Simulation summary

r2SCAN meta-GGA gives ScCoSn in Imm2 a formation energy from the elements of -0.38 eV atom⁻¹.
r2SCAN meta-GGA gives RbCoCl3 in Pm-3m a formation energy from the elements of -1.47 eV atom⁻¹.
r2SCAN meta-GGA gives orthorhombic Sc2CoNi2Si5 (scandium cobalt nickel silicide) in Ibam, orthorhombic a formation energy from the elements of -0.72 eV atom⁻¹.
r2SCAN meta-GGA predicts that tetragonal La2Mn2FeGe5 (lanthanum manganese iron germanide) in P4mm, tetragonal has a formation energy from the elements of -0.47 eV atom⁻¹.
DFT (PBE) gives hexagonal TaMnB (tantalum manganese boride) in P-62m, hexagonal a formation energy from the elements of -0.64 eV atom⁻¹.
r2SCAN meta-GGA predicts that Cr3ReB2 in Fdd2 (no spin) has a formation energy from the elements of -0.26 eV atom⁻¹.
r2SCAN meta-GGA gives orthorhombic K3Na2Th2F13 (potassium sodium thorium fluoride) in Amm2, orthorhombic a formation energy from the elements of -3.73 eV atom⁻¹.
r2SCAN meta-GGA gives cubic zinc thioaluminate (ZnAl2S4) in Fd-3m, cubic a formation energy from the elements of -1.20 eV atom⁻¹.